Calculated properties

crystal	space group	system	functional	remark	substitution energy [eV]
Nb₅Si₃	Fmmm	Hf at the Nb position (Hf(Nb)) (4-fold site), site fraction 1/20	HSE06	-	0.12
LaNi₂In	P6₃/mmc	Ba at the La position (Ba(La)), site fraction 1/8	r²SCAN+SOC	doubtful: it includes the strain energy of another functional's geometry	1.09
Sc₃In₃Ga₂N₈	Pm	Sn at the In position (Sn(In)) (site 3 of 3), site fraction 1/6	N12	doubtful: it includes the strain energy of another functional's geometry	0.63
ordered ScTe₀.₅Se₀.₅	P6₃/mmc	S at the Te position (S(Te)), site fraction 1/8	LDA	doubtful: it includes the strain energy of another functional's geometry	-1.10
Sb₂AsS₂	C2/m	Au at the Sb position (Au(Sb)) (3-fold site), site fraction 1/12	r²SCAN+D3(BJ)	-	1.65
In₄Ga₃As₆Sb	Cm	Sn at the As position (Sn(As)) (site 2 of 6), site fraction 1/18	LDA	doubtful: it includes the strain energy of another functional's geometry	1.27
Ti4MnIr	P4/mmm	Ag substituting for Ir, 1 in 4	r2SCAN	-	2.47
Sn₂Ge₂S₃Se₅	P3m1	In at the Sn position (In(Sn)) (next to 6 Se), site fraction 1/6	HSE06+D3(BJ)	doubtful: it includes the strain energy of another functional's geometry	0.54
T′-La2CuO4	#139	substitutional B on the Cu site, 1/5 substitution	HSE06	doubtful: it includes the strain energy of another functional's geometry	-4.85
ZnS	P3m1	C at the S position (C(S)) (site 8 of 8), site fraction 1/24	MACE-MPA-0 (machine-learned potential)	-	5.49
In₃N₂P	P1	S at the N position (S(N)) (site 2 of 4), site fraction 1/16	optPBE-vdW	doubtful	-1.30
Nb₁₀Ga₆C	P3̄1m	Si at the Ga position (Si(Ga)), site fraction 1/12	r2SCAN	-	-0.90
1T-PtSe₂	-	Y at the Pt position (Y(Pt)), site fraction 1/9	LDA	doubtful: it includes the strain energy of another functional's geometry	-1.75
BaO	P4₂/mnm	Y at the Ba position (Y(Ba)), site fraction 1/16	r2SCAN	-	-1.59
gamma-GaSe	-	Al at the Se position (Al(Se)) (site 2 of 2), site fraction 1/14	rev-vdW-DF2	-	3.14
ScIrGa	Pnma	Ge at the Ga position (Ge(Ga)), site fraction 1/8	MACE-MPA-0 (machine-learned potential)	-	0.02
Ti₃InN	R3̄m	Cd at the Ti position (Cd(Ti)), site fraction 1/21	r2SCAN	-	2.53
RbHS	R3m	Cs at the Rb position (Cs(Rb)), site fraction 1/12	PET-MAD-S 1.6+D3(BJ) (machine-learned potential)	-	0.01
In₃AlAsSb₃	Amm2	Ge at the As position (Ge(As)), site fraction 1/4	HSE06	-	1.44
TaAs	I4₁md	Bi at the As position (Bi(As)), site fraction 1/18	PBEsol	-	2.94
TiV₄W	F4̄3m	Hf at the vanadium position (Hf(V)), site fraction 1/16	PET-OMat-S (machine-learned potential)	-	1.37
β-Ga2Se3	Cc	Ni substituting for Ga (site 2 of 2), 1 in 12	GAM	doubtful: it includes the strain energy of another functional's geometry	2.09
Zr₅Si₃N	P6₃/mcm	Nb at the Zr position (Nb(Zr)) (8-fold site), site fraction 1/20	PBEsol	-	-0.04
V₂Mo₂Ge₃Si₅	Amm2	Ti at the vanadium position (Ti(V)) (next to 3 Ge and 7 Si), site fraction 1/6	PBEsol	-	-0.16
In₃Ga₂Al₃P₈	Cm	Tl at the In position (Tl(In)) (site 2 of 3), site fraction 1/6	PBEsol	doubtful: it relaxed to a cell whose proportions differ from the given one's by over 8%	0.91
ScIn₃S₆	P2₁/m	Y at the Sc position (Y(Sc)), site fraction 1/4	r²SCAN+rVV10	-	-0.99
Au3Cu	C2/m	Pt substituting for Au (site 2 of 3), 1 in 24	r2SCAN	-	-0.21
BaMgBiF	P4/nmm	S at the F position (S(F)), site fraction 1/8	r²SCAN+D3(BJ)	-	4.30
ramsdellite TiO2	Pnma	Pt substituting for Ti, 1 in 8	PBEsol	-	7.94
SrHfZr₂N₄	R3m	Mo at the Zr position (Mo(Zr)) (site 2 of 2), site fraction 1/8	PBEsol	doubtful	3.04
MgLa₂Al	P4/mmm	Si at the Al position (Si(Al)), site fraction 1/8	PBEsol	-	-0.44
Bi₆TeO₁₂	R3̄	P at the O position (P(O)) (next to 1 Te), site fraction 1/24	r2SCAN	-	4.78